compound & symmetry & functional & correction by AFQMC to the cohesive energy [eV per atom] \\
\hline
CaMgBe4P4 & P-3m1 & AFQMC on cohesion (against r²SCAN) & -0.07 \\
wurtsalt ZnZrN2 & P3m1 & AFQMC on cohesion (against r²SCAN) & 0.13 \\
Be3WN4 & Pmc21 & AFQMC on cohesion (against r²SCAN) & -0.01 \\
rhombohedral BaZrB$_2$O$_6$ & R$\bar{3}$ & AFQMC on cohesion (against r²SCAN) & -0.02 \\
MgB4 & Pnma & AFQMC on cohesion (against r²SCAN) & -0.22 \\
orthorhombic Be$_2$SiON$_2$ & Cmc2$_1$ & AFQMC on cohesion (against r²SCAN) & -0.03 \\
tetragonal CuAg$_2$AsS$_4$ & I$\bar{4}$2m & AFQMC on cohesion (against r²SCAN+rVV10) & -0.16 \\
tetragonal Al$_2$BeSiP$_4$ & I$\bar{4}$ & AFQMC on cohesion (against r²SCAN) & 0.05 \\